DFT results

When rhombohedral NaTlO₂ (101̄4) with a fcc Au (100) overlayer is calculated with r²SCAN+rVV10 with HSE06 band edges (remark: this method failed a lab check: a barrier's change between two metals on one substrate), the n-type SBH is -0.0528 eV and the p-type SBH is 1.88 eV.
We ran r²SCAN+rVV10 with HSE06 band edges on tetragonal BaCu₂O₂ (112) with a hexagonal ZrB₂ (0001) overlayer (remark: this method failed a lab check: a barrier's change between two metals on one substrate) and found that its n-type SBH is 0.485 eV and its p-type SBH is 2.10 eV.